First-principles data

Formula	Space group	Case	Method	DOS near E_F (about ±0.4 eV) [states/eV per atom]
intermetallic Ti2Ru	Cmcm	neutral Ru-site vacancy, 36-atom cell	HSE06	0.576
intermetallic TiNi2Cu	P4/mmm	Pt-for-Ni substitution, 25% Pt	PBEsol	0.496